Calculated properties

* amorphous Si$_3$N$_4$ terminated with 4.3 F and 4.3 NH per nm², intact adsorbed Hf(NMe2)4, coverage 0.86 per nm²: r2SCAN on r2SCAN+rVV10 geometries (remark: one small patch, and a learned potential made the glass; the surface is metastable, as it has a lower form) shift of the vacuum level by the adsorbate (relative to the adsorbate-free surface) -0.69 eV
* amorphous-phase La$_2$Si$_2$O$_7$, reaction La-O + HBr → La-Br + H-O of one molecule with one La-O bond, at one 2.64 Å bond picked as typical, with the attacked La bonded to 8 O, and the leaving O to 1 Si and 3 La at angles of 94°, 98° and 113° to the bond: rev-vdW-DF2 on r2SCAN+rVV10 geometries (remark: the same calculation in r2SCAN+rVV10 missed its lab check on reaction energies; a learned potential made the glass; other bonds change too; the search is unsure in glasses with a metal; the molecule falls apart with no barrier; the attacked bond doesn't fully break) reaction energy (from the free gas and the empty glass, negative if favourable) 0.23 eV
* Cl on O's site in amorphous Ga-Zn oxide (Ga:Zn = 2:1): HSE06 (relaxed in HSE06) (remark: a learned potential made the glass; not checked against measurements) standard deviation over sites of the reaction energy of filling the O vacancy (from ½Cl2, charge 0 when empty and +1 when filled, Fermi level at the conduction band minimum) 0.39 eV, standard deviation over sites of the reaction energy of filling the O vacancy (from ½Cl2, charge +2 when empty and +1 when filled, Fermi level at the conduction band minimum) 0.20 eV
* gaseous MnCp(CO)(N2), name: carbonyl(cyclopentadienyl)(dinitrogen)manganese: binary-encounter-Bethe (BEB) theory on G0W0 levels//ωB97X-D3(BJ) (remark: not checked against measurements; a ground state's spin is unsure) total electron-impact ionization cross section at 8 eV 0.214 Å², total electron-impact ionization cross section at 10 eV 0.960 Å², total electron-impact ionization cross section at 12 eV 1.98 Å², total electron-impact ionization cross section at 15 eV 3.80 Å², total electron-impact ionization cross section at 20 eV 7.99 Å², total electron-impact ionization cross section at 30 eV 14.7 Å²
* clean aluminum (111) surface, ordered monolayer of C6H6O (R-OH → RO* + ½ H2, R = phenyl), 3.63 molecules per nm², 1 per cell: r2SCAN+rVV10 on rev-vdW-DF2 geometries (remark: this kind of calculation missed its lab check; such changes were mostly too negative; a thicker slab binds a little more weakly) change in work function on coating 0.46 eV
* rhombohedral BaTiO3 (space group R3m), Si on O's site: r2SCAN with HSE06 band edges (remark: the host's gap is unsure) transition level above valence band (+4/+2) 3.18 eV, transition level below conduction band (+4/+2) 0.78 eV, transition level above valence band (+2/0) 3.60 eV, transition level below conduction band (+2/0) 0.36 eV
* amorphous mixed oxide of indium, gallium and zinc in the atomic proportions 4:2:3, O atom (bonded to 1 In and 2 Ga; 2.84 Å from the defect) at an O vacancy with one H 2.2 Å away (charge -1; as H on metal; the missing O was bonded to 1 In, 1 Ga and 2 Zn; the metals nearest to the vacant site are Zn at 1.4 Å, Ga at 1.5 Å, Zn at 2.0 Å, In at 2.4 Å and Zn at 3.4 Å): r²SCAN (remark: such values missed their lab check; a learned potential made the glass; it may ionize in a larger cell; metals trap two of the electrons, and in HSE06 such forms are almost never as stable as charge +1) quadrupole coupling C_Q of ¹⁷O 5.32 MHz, field-gradient asymmetry η 0.51
* TaN (space group P$\bar{6}$2m), Ti dissolved, rich limits set by the pure elements or spontaneous vacancies, ignoring other compounds: optB86b-vdW on r2SCAN geometries (remark: not checked against measurements; may not be converged with the cell's size; this route is in doubt) equilibrium activation energy of diffusion as an interstitial, from its most stable site (Ta-rich) 10.44 eV, equilibrium activation energy of diffusion as an interstitial, from its most stable site (N-rich) 13.12 eV
* zinc-blende Si$_{0.5}$Ge$_{0.5}$ (space group F$\bar{4}$3m), P$_{\mathrm{Ge}}$-O$_{\mathrm{i}}$ complex, an ordered alloy, charge -1, C2v symmetry, local vibrational mode: the 5th highest of 8, mostly of atoms other than the defect's O and P: r²SCAN harmonic wavenumber 423 cm-1
* pristine W(110), band of the bend of CH bonded to two C and Ru (the 6th highest in wavenumber of 6 such; 3 modes per cell) at the reacting site after the step RuCp2 → Ru(C5H5)* + C5H5*, 1.1 nm² cell: PBEsol (remark: such values missed their lab check in r2SCAN+rVV10; the product may have lower forms) harmonic wavenumber (intensity-weighted mean) 758 cm-1
* cleavage of SiH$_4$* into SiH$_3$* and H* on NiSi(111) with Ni/Si termination and 1.9 preadsorbed EtCp per nm², 1.54 nm² cell: RPBE//rev-vdW-DF2 (remark: not checked against measurements; an adsorbed state may be short-lived) reaction energy (each species adsorbed separately) -1.17 eV
* P diffusion along the coincidence interface of Rh(111) with Ti-terminated TiN(111), matched at 16:13 surface cells, rotated by 13.9°, TiN strained by -0.4% and -0.4%: RPBE (remark: the same calculation in r2SCAN missed its lab check; an idealized interface; may depend on the cell's width) energy of the pair of substitutional P and a vacancy on Rh sites above the most stable state of P there 1.07 eV
* c-In$_2$O$_3$, N$_{\mathrm{O}}$-W$_{\mathrm{In}}$ complex, in its lowest form at each charge: r²SCAN (remark: the pair may not be bound; not checked against measurements) lowest principal value of the elastic dipole (positive if it expands the crystal) (charge +4, Fermi level at the valence band top) 5.9 eV, middle principal value of the elastic dipole (positive if it expands the crystal) (charge +4, Fermi level at the valence band top) 10.6 eV, highest principal value of the elastic dipole (positive if it expands the crystal) (charge +4, Fermi level at the valence band top) 11.7 eV
* defect complex of an oxygen vacancy and an added fluorine atom near the a-HfO$_2$/a-SiO$_2$ heterointerface, 2.0 Å into the amorphous HfO2 from interface 1: r²SCAN (remark: one site in one model; the defect moves or rebonds away from this site; a lower structure may be missing; not checked against measurements) binding energy (positive if bound) relative to a free F atom (Fermi level at the VBM of amorphous HfO2) 3.79 eV, binding energy (positive if bound) relative to a free F atom (Fermi level at mid-gap of amorphous HfO2) 6.01 eV
* (CH3)2NNH2* dissociation to CH3N(CH2)NH2* and H* on the Ir(111) surface with 1.9 preadsorbed EtCp ligands per nm², 1.61 nm² of surface per periodic cell: harmonic transition-state theory on RPBE//rev-vdW-DF2 (remark: may be too fast, as any rise to the separated fragments isn't counted) log10 of the forward rate constant in s⁻¹ (200 °C) 5.3, log10 of the forward rate constant in s⁻¹ (300 °C) 6.6, log10 of the forward rate constant in s⁻¹ (400 °C) 7.5
* polar orthorhombic HfO$_2$ (space group Pca2$_1$), Si$_{\mathrm{Hf}}$-Ti$_{\mathrm{Hf}}$ complex, charge +1, spin 1/2, about C1 symmetry, nucleus: Hf with 7 O at 2.00 to 2.58 Å, 2.58 Å from the atom with the most spin: r2SCAN on HSE06 geometries (remark: a lower, rearranged state exists; the electron may be partly the host's own) net spin on the atom (in its Voronoi cell) -0.004 electrons
* B in an interstitial site at the commensurate MoSi$_2$(110)/TiN(111) interface, MoSi$_2$ in its tetragonal form and TiN with Ti termination, one solute atom per 0.71 nm², matched at 4:9 surface cells, rotated by 0.1°, TiN strained by 0.9% and 0.6%: r²SCAN (remark: not checked against measurements; an idealized interface, with no sites tried inside the TiN; the conductor would break within itself first) free-surface segregation energy from an interstitial site in bulk MoSi2 (negative if bound) (solute on the TiN fracture surface) -1.31 eV
* a-In-Zn-O (cation ratio In:Zn = 1:3), O atom (bonded to 1 In and 2 Zn; 2.79 Å from the defect) at an O vacancy (charge 0; the missing O was bonded to 2 In and 2 Zn; nearest metals In at 1.5 Å, In at 2.0 Å, Zn at 2.5 Å, Zn at 2.9 Å and Zn at 3.0 Å): r²SCAN (remark: not checked against measurements; a learned potential made the glass; includes a lasting rearrangement of the glass; with the core hole its sign may differ) initial-state O 1s binding-energy shift (relative to its element's mean in the defect-free film) -0.42 eV, initial-state O 1s binding-energy shift (relative to the same atom without the defect) -0.18 eV
* a 5-atom Fe cluster on monolayer 1T-HfS2, lowest form found, unreacted with the surface: r2SCAN+rVV10 (remark: this method missed its lab check; the flat form isn't level) binding energy per atom against isolated adatoms (positive if bound) -0.37 eV, energy to detach one atom as an isolated adatom -0.33 eV, energy per atom relative to the bulk metal 1.64 eV, binding energy per atom against free atoms (positive if bound) 3.24 eV
* Nb_4 cluster adsorbed on the α-cristobalite SiO$_2$(101) surface at a coverage of 4.9 single silanols/nm², lowest form found, unreacted with the surface: rev-vdW-DF2 (remark: the same calculation in r2SCAN+rVV10 missed its lab check; may include a change of the surface itself; rests on an intact structure that is metastable against reacting with the surface; a lower structure may have been missed) binding energy per atom against isolated adatoms (positive if bound) 3.18 eV, energy to detach one atom as an isolated adatom 4.19 eV, energy per atom relative to the bulk metal 3.12 eV, energy to split into adsorbed clusters of 2 and 2 atoms 3.93 eV
* Ga atom dissolved interstitially in amorphous La$_2$Si$_2$O$_7$, charge +3, Fermi level at mid-gap, mean over cells' lowest sites: r²SCAN (remark: not checked against measurements; a learned potential made the glass) solution energy (against bulk Ga) -0.51 eV, solution energy (against a free Ga atom) -3.35 eV
* AlN(10$\bar{1}$0) surface with each top-layer Al capped by one OH and each top-layer N by one H, band of the symmetric C-H stretch of CH3 bonded to Si (3 modes per cell) at the reacting site after the step O-H* + SiMe3(NMe2) → O-SiMe3* + HNMe2, 0.9 nm² cell: rev-vdW-DF2 (remark: not checked against measurements; the product may have lower forms) infrared intensity (per cell, field normal to the surface) 1.8 km/mol
* surface reaction SiH$_3$Cl(ads) → SiH$_2$Cl(ads) + H(ads) on Co/Si-terminated CoSi(100) with 13.7 Si adatoms per nm², 1.17 nm² cell: harmonic transition-state theory on RPBE//rev-vdW-DF2 log10 of the backward rate constant in s⁻¹ (300 °C, per site at unit coverages) -4.8, log10 of the reaction probability per collision from the gas (300 °C) -11.9
* gaseous Mg(iPr)Cl, name: chloro(isopropyl)magnesium: binary-encounter-Bethe (BEB) theory on G0W0 levels//ωB97X-D3(BJ) (remark: not checked against measurements) electron energy at the peak of the ionization cross section 66 eV
* near-interface H_i at the GaN(1$\bar{1}$00)/Si$_3$N$_4$ interface, 5.8 Å into the GaN from interface 2, bonded to 1 Ga + 1 N at charge +1, bonded to 3 Ga at charge -1: HSE06 (remark: one site in one model; the H stays a proton, with its electrons on the stack's own atoms; this method missed its lab check) isotropic Ga-69 hyperfine coupling of the atom with the most spin (charge state 0) 2071.4 MHz
* aqueous cleavage of the Si-Ge bond of Si(OH)-Ge at a corner of a ten-atom cage cut from silicon and capped with H, as on a (111) face, with Si elsewhere (a cluster model of SiGe) by water, 3 further explicit waters, in pure water, direct path with no adduct: ωB97M-V/C-PCM//B3LYP-D4 (remark: this method missed its lab check; ωB97M-V's barriers for Ge and SiGe are far above those from measured etch rates) Gibbs energy barrier at 25 °C (largest rise from the reactants or any minimum reached first) 82.6 kJ/mol, log10 of the Eyring rate per bond in s⁻¹ (25 °C, in pure water) -1.7
* reaction Co(Me-amd)2* → Co(CH3NC(CH2)NCH3)(Me-amd)* + H* on Si-terminated CoSi2(111) precovered with 6.1 I per nm², 1.49 nm² cell, Me-amd: N,N'-dimethylacetamidinate: harmonic transition-state theory on RPBE//rev-vdW-DF2 (remark: the surface itself rearranges; the search may have missed a lower arrangement of the layer; may be too fast, as any rise to the separated fragments isn't counted) log10 of the reaction probability per collision from the gas (300 °C, if the layer doesn't block it) -30.9
* bare Rh(111), loss peak (mostly the C-H stretch of CH3 bonded to two Rh; the lower in wavenumber of 2 such) in the infrared difference spectrum (after less before, reacting groups only, field normal to the surface, 20 cm-1 line width) of the step Me* + H* → CH4 (earlier: CH4 dissociates at a bond to H), 1.0 nm² cell: r2SCAN+rVV10 (remark: such values missed their lab check in r2SCAN+rVV10; the product may have lower forms) harmonic wavenumber 2423 cm-1
* 3C-GaP, P$_{\mathrm{Ga}}$, charge -1, spin 1/2, about C3v symmetry, nucleus: P with 1 P at 2.29 Å and 3 Ga at 2.35 to 2.36 Å, 2.29 Å from the atom with the most spin, mean of 3 alike: r2SCAN on HSE06 geometries net spin on the atom (in its Voronoi cell) 0.131 electrons
* bare (10$\bar{1}$0) face of GaN, surface Ga atom (bonded to 3 N, and to O of the adsorbate; 0.1 Å below the adsorbate-free surface's top heavy atom) beside intact adsorbed hexafluoroacetylacetone (enol), coverage 1.01 per nm²: HSE06 ΔSCF on r2SCAN+rVV10 geometries (remark: its lab check passed, but had no case like this; its calibration, in a metal, may not carry over; at best metastable, as a reacted form is lower) core-level Ga 2p3/2 binding energy (from the vacuum level of the adsorbate-free surface, calibrated to one measured line) 1122.01 eV
* CH3OH adsorbed on Si/Ti-terminated Ti5Si3(0001): optB88-vdW//rev-vdW-DF2 (remark: the same calculation in rev-vdW-DF2 missed its lab check; the program warned about an electronic state) adsorption energy (negative if bound) -1.10 eV, formation energy (against CH4(g), H2O(g) and H2(g)) 0.05 eV
* gas-phase ligand exchange between PtHF$_5$ and BH$_3$ to form PtH$_2$F$_4$ and BH$_2$F: ωB97X-D3(BJ) Pt-H distance (new bond in the first product) 2.15 Å, Pt-H Mayer bond order (new bond in the first product) 0.00, Hirshfeld charge on the Pt in the first product 0.69 e, B-F distance (new bond in the second product) 1.32 Å, B-F Mayer bond order (new bond in the second product) 1.21, Hirshfeld charge on the B in the second product 0.26 e